Crystal & Space group & System & Method & Remark & Result \\
\hline
BiTaTi2 & No. 123 & (110) face, 9.8 Å slab & hybrid DFT (HSE06) & doubtful: it includes the strain energy of another functional's geometry & E_surf 1.35 J/m^2 \\
Ag2SrBaSb2Se6 & No. 6 & - & MS1 & - & electron effective mass m* 0.28 m_e \\